gas-phase formation of WH(O)₂Cl and AlH₂Cl from WO₂Cl₂ and AlH₃ via ligand exchange by PBE0-D3(BJ)//ωB97X-D3(BJ) (remark: not checked against measurements) → ΔH of reaction at 298 K -32.5 kJ mol⁻¹
gas-phase reaction Co(CO)3(NO) → Co(CO)3 + NO by ωB97M(2)//PBE0-D3(BJ) (remark: not checked against measurements; far from the other functionals) → molar reaction enthalpy at 298 K 322.6 kJ mol⁻¹
insertion reaction SiH$_3$N(CH$_3$)$_2$ + SiH$_2$ → CH$_3$N(CH$_3$)SiH$_2$SiH$_3$ in the gas phase by ωB97M-V//ωB97X-D3(BJ) → ΔH of reaction at 298 K -214.6 kJ mol⁻¹, ΔG of reaction at 100 °C and 1 bar -159.2 kJ mol⁻¹, ΔG of reaction at 200 °C and 1 bar -143.9 kJ mol⁻¹, ΔG of reaction at 300 °C and 1 bar -128.7 kJ mol⁻¹, ΔG of reaction at 400 °C and 1 bar -113.6 kJ mol⁻¹
gas-phase reaction SiH3(NSi2H6) + NH3 → SiH3(NH2) + disilazane, NSi2H6: disilylamido by CCSD(T)//PBE0-D3(BJ) (remark: not checked against measurements) → enthalpy change of the reaction at 298 K 16.8 kJ mol⁻¹
abstraction reaction SiH$_3$CH$_3$ + Br → SiH$_2$CH$_3$ + HBr in the gas phase by PBE0-D3(BJ)//ωB97X-D3(BJ) → ΔH of reaction at 298 K 11.4 kJ mol⁻¹
gas-phase reaction MoH6 + H2O → MoH5(OH) + H2 by r2SCAN-D4//PBE0-D3(BJ) (remark: not checked against measurements) → enthalpy change of the reaction at 298 K -160.7 kJ mol⁻¹
gas-phase reaction Al(C2H5)2F → AlH(C2H5)F + C2H4 by CCSD(T)//PBE0-D3(BJ) (remark: the same calculation in ωB97M-V missed its lab check) → molar reaction enthalpy at 298 K 117.4 kJ mol⁻¹
the gas-phase ligand exchange Rh(acac)(cod) + BH3 → RhH(cod) + BH2OC(CH3)(CHC(CH3)(O)), acac: acetylacetonate, cod: 1,5-cyclooctadiene by PBE0-D3(BJ)//ωB97X-D3(BJ) (remark: not checked against measurements) → ΔH of reaction at 298 K -6.7 kJ mol⁻¹